Simulation summary

Task: estimate the TPSS result for As2 La1 Pd2 (I4/mmm) ((001) biaxial strain, ε$_∥$ = +4.5%, ε$_⊥$ = 0).
Answer: density of electronic states g(E) within roughly 0.2 eV on either side of the Fermi level 0.360 states/eV per atom

Q: What does GGA-PBE give for Ir1 S6 Sr2 Ti1 (I4/m)?
A: The density of electronic states g(E) within roughly 0.2 eV on either side of the Fermi level is 0.436 states/eV per atom.

Task: estimate the revPBE result for C1 N2 Nb2 Ta1 (Immm) (uniaxial strain ε = +1.5% along [010]).
Answer: density of electronic states g(E) within roughly 0.2 eV on either side of the Fermi level 0.439 states/eV per atom

Task: estimate the GGA-PBE result for Co1 Ir1 Ru1 (Imm2) (uniaxial strain ε = -0.8% along [001]).
Answer: density of electronic states g(E) within roughly 0.2 eV on either side of the Fermi level 1.135 states/eV per atom, Fermi velocity averaged over the Fermi surface 3.835 10⁵ m/s, spin polarization P close to the Fermi level -19.34 %, maximum local spin moment 0.935 μB, strain-induced change in total energy 1.321 meV/atom and uniaxial tensile stress (negative in compression) -3.956 GPa